Simulation summary

YAu$_{2}$Si$_{2}$ in I4/mmm, No. 139, Ge$_{Si}$, site fraction 1/10 / PBEsol / average DOS within approximately ±0.4 eV of the Fermi level 0.248 states/eV per atom
CaScB$_{4}$ in P6/mmm, No. 191, Zr$_{Sc}$, site fraction 1/4 / LDA / average DOS within approximately ±0.4 eV of the Fermi level 0.265 states/eV per atom
LaZrAs in P4/nmm / TM / average DOS within approximately ±0.4 eV of the Fermi level 0.882 states/eV per atom
B2 VRu, Fe$_{V}$, 6.25% Fe-doped / BEEF-vdW / average DOS within approximately ±0.4 eV of the Fermi level 1.411 states/eV per atom / electron spin polarization in an energy window around E$_{F}$ 20.99 % / net spin magnetic moment per cell 1.787 μB / maximum site-projected spin moment 2.795 μB
Ba2ZrTaO6 in Fm-3m / r2SCAN / average DOS within approximately ±0.4 eV of the Fermi level 0.195 states/eV per atom / modulus of rigidity (Hill average) 94.87 GPa / polycrystalline Young's modulus (Hill) 241.5 GPa / elastic modulus C$_{11}$ 342.2 GPa / elastic modulus C$_{12}$ 94.39 GPa / elastic modulus C$_{44}$ 79.26 GPa
Ti$_{6}$PdSb in Pm$\bar{3}$, No. 200, Ni$_{Pd}$, site fraction 1/4 / HSE06 / average DOS within approximately ±0.4 eV of the Fermi level 0.690 states/eV per atom
VNi$_{12}$Ga$_{3}$ in P4/mmm, No. 123 / r2SCAN / average DOS within approximately ±0.4 eV of the Fermi level 0.643 states/eV per atom / electron spin polarization in an energy window around E$_{F}$ -31.51 % / maximum site-projected spin moment 0.394 μB
TaCo$_{2}$Cu in P4/mmm, No. 123, Sc$_{Ta}$, site fraction 1/8 / r2SCAN (remark: doubtful: the average over energy may be far from the value at the Fermi level itself, and can even change the other way) / average DOS within approximately ±0.4 eV of the Fermi level 0.573 states/eV per atom
niobium subcarbide (Nb$_{2}$C) in P$\bar{3}$m1, No. 164, Au$_{Nb}$, site fraction 1/18 / r2SCAN / average DOS within approximately ±0.4 eV of the Fermi level 0.381 states/eV per atom
TaIr in I41/amd, Ti substituting for Ta, 1 in 18 / r²SCAN+rVV10 / average DOS within approximately ±0.4 eV of the Fermi level 0.512 states/eV per atom
Mg6ZnAl in C2/m, neutral Zn interstitial, 32-atom cell / r2SCAN / average DOS within approximately ±0.4 eV of the Fermi level 0.355 states/eV per atom
Pt5Au in P4/mmm, Ni substituting for Pt (site 3 of 3), 10% Ni / LDA / average DOS within approximately ±0.4 eV of the Fermi level 1.318 states/eV per atom / electron spin polarization in an energy window around E$_{F}$ -7.93 % / net spin magnetic moment per cell 0.979 μB / maximum site-projected spin moment 0.459 μB
LaTi2Zn9 in C2/m / optPBE-vdW / average DOS within approximately ±0.4 eV of the Fermi level 0.583 states/eV per atom / electron spin polarization in an energy window around E$_{F}$ -11.93 % / maximum site-projected spin moment 0.848 μB
Y5Ge3O in P63/mcm, Cl substituting for O, 1 in 4 / optB86b-vdW / average DOS within approximately ±0.4 eV of the Fermi level 0.494 states/eV per atom
Sr$_{2}$FeAlO$_{6}$ in P4/mmm, No. 123, Si$_{Al}$, site fraction 1/4 / PBEsol (remark: doubtful) / average DOS within approximately ±0.4 eV of the Fermi level 0.266 states/eV per atom / electron spin polarization in an energy window around E$_{F}$ -7.02 % / net spin magnetic moment per cell 13.37 μB
BaSrPdAl in R3m, No. 160, neutral Va$_{Pd}$, supercell size: 28 atoms / HSE06 / average DOS within approximately ±0.4 eV of the Fermi level 0.773 states/eV per atom